Ba$_{2}$Mg$_{17}$ intermetallic (R-3m, no. 166) / r2SCAN / DOS near E$_{F}$ (about ±0.4 eV) 0.478 states/eV per atom